First-principles data

crystal, symmetry, method, result
Na2S2O3, P21/c, r²SCAN, vibrational contribution to the free energy at 50 K 70 meV per atom; vibrational contribution to the free energy at 100 K 67 meV per atom; vibrational contribution to the free energy at 200 K 54 meV per atom; vibrational contribution to the free energy at 298 K 33 meV per atom; vibrational contribution to the free energy at 600 K -67 meV per atom; vibrational contribution to the free energy at 1000 K -253 meV per atom
Cu2PSe4, No. 121, r²SCAN, plasma frequency along the a axis 2.4 eV; plasma frequency ω_p along c 2.4 eV